PBEsol run on CoB2O4 (C2/c) (remark: not the ground state) finished: calculated gap between filled and empty levels = 0.038 eV
LDA run on chalcopyrite cadmium tin arsenide (I-42d, No. 122), oxygen-on-arsenic substitution (O_As), 25% O doping finished: calculated gap between filled and empty levels = 0.000 eV
LDA run on Ag2HgSnSSe3 (Cm, No. 8), gallium-on-mercury substitution (Ga_Hg), substituted fraction x = 1/4 finished: calculated gap between filled and empty levels = 0.000 eV
PBEsol run on Sc5GaN6 (P4/mmm, No. 123), silicon-on-nitrogen substitution (Si_N) (site 3 of 4), 8.33% Si doping finished: calculated gap between filled and empty levels = 0.000 eV
HSE06 run on Hg2GeSe4 (I-4), Ga substituting for Hg (site 2 of 2), 1 in 10 finished: calculated gap between filled and empty levels = 0.000 eV
PBEsol run on Cd4HgZnSe6 (P3m1, No. 156), copper-on-cadmium substitution (Cu_Cd) (site 3 of 4), substituted fraction x = 1/16 (remark: doubtful: the moment doesn't fit the electron count, so bands are partly filled on this k-mesh) finished: calculated gap between filled and empty levels = 0.000 eV
HSE06 run on cadmium germanium phosphide chalcopyrite, vanadium-on-cadmium substitution, 25% V doping finished: calculated gap between filled and empty levels = 0.979 eV, net spin moment of the cell = 3 μB, largest spin moment on one atom = 2.421 μB
B1WC run on brownmillerite Sr2In2O5 (Ima2, No. 46), potassium-on-strontium substitution (K_Sr), 12.5% K doping finished: calculated gap between filled and empty levels = 0.000 eV
HISS run on Ga2GeO5 (Pnnm, No. 58), beryllium-on-gallium substitution (Be_Ga) (6-fold site), substituted fraction x = 1/8 finished: calculated gap between filled and empty levels = 4.323 eV, net spin moment of the cell = 1 μB, largest spin moment on one atom = 0.766 μB
HSE06 run on CsH6AsC2Se2 (C2/c, No. 15), neutral cesium vacancy (V_Cs), 48-atom supercell (remark: doubtful: the run may have ended in a false, metastable or unconverged electronic or spin state) finished: calculated gap between filled and empty levels = 0.000 eV, largest spin moment on one atom = 0.128 μB
HSE06 run on MnV2ZrO6 (R3), Mg substituting for V (site 1 of 2), 1 in 8 finished: calculated gap between filled and empty levels = 0.000 eV, net spin moment of the cell = 7 μB, largest spin moment on one atom = 4.546 μB
PBE0 run on Ge2Si (C2221, No. 20), neutral germanium vacancy (V_Ge) (site 1 of 3), 24-atom supercell finished: calculated gap between filled and empty levels = 0.000 eV